Simulation summary

Crystal  Case  Theory  Remark  Reaction energy from the separated reactants to the adsorbed products [eV]
amorphous SiO2 with 4.1 OH per 100 Å² of surface  reaction O-H* + HfCp(NMe2)3 → O-Hf(C5H5)(NMe2)2* + HNMe2 (HfCp(NMe2)3 = (cyclopentadienyl)tris(dimethylamido)hafnium) at a full inhibitor layer of butyltrihydroxysilane (bound by Si(nBu)(OH)3 + H* → SiC4H11O2* + H2O; 2.8 per nm²), 1.45 nm² cell  optB88-vdW//r2SCAN+rVV10  not checked against measurements; one patch of a glass that a learned potential made; the slab has a lower form  -0.19